First-principles data

crystal & theory & remark & log10 of the desorption rate constant in s⁻¹ at 200 °C & log10 of the desorption rate constant in s⁻¹ at 300 °C & log10 of the desorption rate constant in s⁻¹ at 400 °C \\
\hline
CH3CHCH2 on CsCl-structured RuSi(110), mixed Ru/Si termination & detailed balance with unit sticking on optB88-vdW//rev-vdW-DF2 & the same calculation in rev-vdW-DF2 missed its lab check on binding energies & 8.5 & 10.0 & 11.0 \\
CO adsorbed on the Co/Si-terminated CoSi2(110) surface & detailed balance with unit sticking on rev-vdW-DF2 & this method missed its lab check on binding energies & -1.8 & 1.2 & 3.3 \\
N2O adsorbed on the W (110) facet & detailed balance with unit sticking on rev-vdW-DF2 & this method missed its lab check on binding energies; some starts fell apart, so it may be short-lived & 8.0 & 9.2 & 10.0 \\
CH3OH adsorbed on the Mo (110) facet & detailed balance with unit sticking on r²SCAN+rVV10//rev-vdW-DF2 & the same calculation in rev-vdW-DF2 missed its lab check on binding energies & 6.4 & 8.0 & 9.1 \\
CH3CH2CH2CH3 adsorbed on the Ru (0001) facet & detailed balance with unit sticking on r²SCAN+rVV10//rev-vdW-DF2 & the same calculation in rev-vdW-DF2 missed its lab check on binding energies & 8.3 & 9.5 & 10.4 \\
AlH(CH3)I adsorbed on Al-terminated γ-TiAl(110) & detailed balance with unit sticking on rev-vdW-DF2 & this method missed its lab check on binding energies; some starts fell apart, so it may be short-lived & -1.7 & 1.6 & 4.0 \\
SiFI3 adsorbate on the silicon-terminated (111) face of TiSi2 in the C54 structure & detailed balance with unit sticking on rev-vdW-DF2 & this method missed its lab check on binding energies & 10.8 & 11.9 & 12.6 \\
Mo(N(CH3)2)4 adsorbed on Mo/N-terminated β-Mo2N(001) & detailed balance with unit sticking on optB88-vdW//rev-vdW-DF2 & the same calculation in rev-vdW-DF2 missed its lab check on binding energies & -20.5 & -13.0 & -7.7 \\
adsorbed AlH2(CH3CH(CH3)O) on Al3Ti(110) with Al termination & detailed balance with unit sticking on RPBE//rev-vdW-DF2 & the same calculation in rev-vdW-DF2 missed its lab check on binding energies & 2.3 & 5.1 & 7.0 \\
H2O adsorbed on the ScSi (010) face terminated by scandium and silicon (c axis shortest, b axis longest) & detailed balance with unit sticking on rev-vdW-DF2 & this method missed its lab check on binding energies & 6.5 & 8.0 & 8.9 \\
NHNH adsorbed on the Ni (111) facet & detailed balance with unit sticking on rev-vdW-DF2 & this method missed its lab check on binding energies & -2.6 & 0.8 & 3.2 \\
CH3CHCH2 on a tetragonal MoSi2(110) surface terminated by both Mo and Si atoms & detailed balance with unit sticking on rev-vdW-DF2 & this method missed its lab check on binding energies & 5.2 & 7.5 & 9.1 \\
NiF2 adsorbed on the Ni/Si-terminated NiSi(111) surface & detailed balance with unit sticking on rev-vdW-DF2 & this method missed its lab check on binding energies; some starts fell apart, so it may be short-lived & -29.2 & -21.1 & -15.5 \\
TaI4 adsorbate on an ε-TaN(10-11) slab with N termination & detailed balance with unit sticking on rev-vdW-DF2 & this method missed its lab check on binding energies; some starts fell apart, so it may be short-lived & -39.1 & -29.1 & -22.2 \\
CoO adsorbed on the Co (0001) facet & detailed balance with unit sticking on optB88-vdW//rev-vdW-DF2 & the same calculation in rev-vdW-DF2 missed its lab check on binding energies & -30.1 & -21.9 & -16.2 \\
surface-bound HN(CH3)2 on (210)-oriented TiSi (silicon termination, axial lengths b < c < a) & detailed balance with unit sticking on r²SCAN+rVV10//rev-vdW-DF2 & the same calculation in rev-vdW-DF2 missed its lab check on binding energies & 2.0 & 4.6 & 6.3 \\